DFT results

According to PBEsol ΔSCF on r2SCAN+rVV10 geometries, a surface Cu atom (bonded to 9 Cu, and to C of the adsorbate; level with the adsorbate-free surface's top heavy atom; one of 3 alike) beside intact adsorbed C2H5 on bare Cu(111) (coverage 1.14 per nm²) has a Cu 2p3/2 BE (vs. EF, one-point calibration to experiment) of 932.64 eV and a Cu 2p3/2 core-level shift with respect to the substrate line of -0.17 eV.